{"formula": "Li₂Ag₂TiS₄", "sg": "I4̄2m, No. 121", "xc": "rev-vdW-DF2", "hole mass (harmonic mean over directions) [m_e]": 0.791}
{"formula": "Zn₃HgSe₂STe", "sg": "Pm, No. 6", "xc": "r2SCAN", "hole mass (harmonic mean over directions) [m_e]": 0.235, "highest zone-centre vibration of the computed cell [cm⁻¹]": 261.7, "energy of mixing from Hg4Se2STe and Zn4Se2STe in the Pm structure [meV/atom]": 22.13}
{"formula": "Ca₂AlVO₆", "sg": "Fm3̄m, No. 225", "xc": "r2SCAN", "remark": "doubtful", "hole mass (harmonic mean over directions) [m_e]": 1.071}
{"formula": "Cs2AcLaSeS3", "sg": "Pm", "xc": "TM", "hole mass (harmonic mean over directions) [m_e]": 0.826, "energy of mixing from Cs2AcLaS4 and Cs2AcLaSe4 in the P2/m structure [meV/atom]": 1.347}
{"formula": "CsYIn₂Br₆", "sg": "R3, No. 146", "xc": "LDA", "remark": "doubtful: it relaxed to a cell whose proportions differ from the given one's by over 8%", "hole mass (harmonic mean over directions) [m_e]": 0.920}
{"formula": "SrB2C2", "sg": "I4/mcm", "xc": "r2SCAN", "hole mass (harmonic mean over directions) [m_e]": 0.517, "shear modulus (Hill average) [GPa]": 98.40, "Young's modulus (Hill average) [GPa]": 237.5, "elastic constant C11 [GPa]": 380.6, "elastic constant C12 [GPa]": 192.9}
{"formula": "Cs2PbSeSO8", "sg": "R3m", "xc": "mBJ", "hole mass (harmonic mean over directions) [m_e]": 3.304}
{"formula": "SrSiAs₂", "sg": "I4̄2d, No. 122", "xc": "PBEsol", "hole mass (harmonic mean over directions) [m_e]": 0.230, "shear modulus (Hill average) [GPa]": 19.99, "Young's modulus (Hill average) [GPa]": 52.81, "elastic constant C11 [GPa]": 114.8, "elastic constant C12 [GPa]": 48.27}
{"formula": "Ba₂AuN", "sg": "R3m, No. 160", "xc": "PBEsol", "remark": "doubtful", "hole mass (harmonic mean over directions) [m_e]": 0.924}
{"formula": "SrPb₃O₄", "sg": "I4mm, No. 107", "xc": "LDA", "remark": "doubtful: it relaxed to a cell whose proportions differ from the given one's by over 8%", "hole mass (harmonic mean over directions) [m_e]": 0.790, "highest zone-centre vibration of the computed cell [cm⁻¹]": 440.4, "energy of mixing from PbO and SrO in the P4/nmm structure [meV/atom]": 7.642}
{"formula": "CsLuRuH₆", "sg": "F4̄3m, No. 216", "xc": "PBEsol+SOC", "hole mass (harmonic mean over directions) [m_e]": 3.625}
{"formula": "CsGaSe₂", "sg": "C2/c, No. 15", "xc": "r2SCAN+D3(BJ)-ATM", "hole mass (harmonic mean over directions) [m_e]": 1.540}